IrMo2Ge2 in #127 by r²SCAN -> ρ_calc 11.57 g/cm3, average nearest-neighbor distance ⟨dNN⟩ 2.483 Å, cell length a 6.203 Å, c 3.948 Å, average nearest-neighbor distance at the 15-coordinate Mo site 2.956 Å
thiourea (CH4N2S) phase VI, at 1 GPa by r2SCAN+D3(BJ)-ATM -> electron effective mass 1.86 m_0